With DFT-r2SCAN, we obtain for rhombohedral Cu1 O2 Sm1 (space group R-3m, No. 166) a magnitude of C_Q(O) of 2.98 MHz and a highest nuclear quadrupole resonance frequency of oxygen of 0.895 MHz.
With DFT-r2SCAN, we obtain for orthorhombic Al1 Si1 Ta1 (space group Fdd2, No. 43) a magnitude of C_Q(Al) of 8.89 MHz, a highest nuclear quadrupole resonance frequency of aluminum of 2.67 MHz, a principal component of the electric field gradient at the silicon site of -3.43 ×10²¹ V/m² and a η of the EFG at Si of 0.14.
Calculations on RbSeH·H2O (space group Cmc21) with r2SCAN+rVV10 yield a magnitude of C_Q(O) of 7.86 MHz, a highest nuclear quadrupole resonance frequency of oxygen of 2.14 MHz, a principal component of the electric field gradient at the selenium site of 41.8 ×10²¹ V/m² and a η of the EFG at Se of 0.04.
Calculations on Mg2NiIn (space group P63/mmc) with DFT-r2SCAN yield a magnitude of C_Q(Ni) of 1.80 MHz, a highest nuclear quadrupole resonance frequency of nickel of 0.898 MHz, a principal component of the electric field gradient at the indium site of 22.7 ×10²¹ V/m², a η of the EFG at In of 0.00, a magnitude of C_Q(In) of 423 MHz and a highest nuclear quadrupole resonance frequency of indium of 70.5 MHz.
With DFT-r2SCAN, we obtain for orthorhombic Li1 N3 Ti2 (space group Immm, No. 71) a magnitude of C_Q(Ti) of 9.51 MHz and a highest nuclear quadrupole resonance frequency of titanium of 2.01 MHz.
Calculations on rhombohedral Ag2 Ba1 Na2 Sb2 (space group R-3m, No. 166) with r2SCAN+rVV10 yield a magnitude of C_Q(Sb) of 132 MHz and a highest nuclear quadrupole resonance frequency of antimony of 39.5 MHz.
With DFT-r2SCAN, we obtain for tetragonal Fe1 Pd1 Rh1 (space group I4mm, No. 107) a magnitude of C_Q(Pd) of 7.05 MHz and a highest nuclear quadrupole resonance frequency of palladium of 2.12 MHz.
Calculations on orthorhombic Ca1 K2 Pb1 Sb2 (space group Ibam, No. 72) with r2SCAN+rVV10 yield a magnitude of C_Q(Ca) of 0.958 MHz, a highest nuclear quadrupole resonance frequency of calcium of 0.205 MHz, a principal component of the electric field gradient at the lead site of -9.52 ×10²¹ V/m², a η of the EFG at Pb of 0.04, a principal component of the electric field gradient at the antimony site of 18.4 ×10²¹ V/m² and a η of the EFG at Sb of 0.98.
Calculations on Nb6MnAl2 (space group P-62m) with DFT-r2SCAN yield a magnitude of C_Q(Al) of 8.40 MHz and a highest nuclear quadrupole resonance frequency of aluminum of 2.52 MHz.
With r2SCAN+rVV10, we obtain for triclinic C7H5LaO7S (space group P-1, No. 2) a magnitude of C_Q(S) of 6.50 MHz and a highest nuclear quadrupole resonance frequency of sulfur of 3.33 MHz.
With DFT-r2SCAN, we obtain for SrMgSn2 (space group P4/mmm) a magnitude of C_Q(Mg) of 0.414 MHz, a highest nuclear quadrupole resonance frequency of magnesium of 0.124 MHz, a principal component of the electric field gradient at the tin site of -17.8 ×10²¹ V/m² and a η of the EFG at Sn of 0.78.
Calculations on rhombohedral Al2 In1 Y4 Zn1 (space group R-3m, No. 166) with DFT-r2SCAN yield a magnitude of C_Q(In) of 10.7 MHz, a highest nuclear quadrupole resonance frequency of indium of 1.79 MHz, a principal component of the electric field gradient at the aluminum site of 0.13 ×10²¹ V/m², a η of the EFG at Al of 0.00, a magnitude of C_Q(Al) of 0.467 MHz and a highest nuclear quadrupole resonance frequency of aluminum of 0.140 MHz.